Br$_{8}$KTaTl$_{2}$ (space group P$\bar{1}$) by r2SCAN+rVV10 -> single-layer electron affinity 4.92 eV, single-layer thickness (outermost atoms, center to center) 3.26 angstrom, d$_{interlayer}$ (bulk) 5.44 angstrom, shortest interatomic distance between layers 3.56 angstrom
Br$_{6}$GdSb (space group C2) by r2SCAN+rVV10 -> single-layer electron affinity 4.14 eV, monolayer total magnetic moment 7 μB per formula unit, single-layer thickness (outermost atoms, center to center) 3.21 angstrom, d$_{interlayer}$ (bulk) 6.33 angstrom, shortest interatomic distance between layers 3.90 angstrom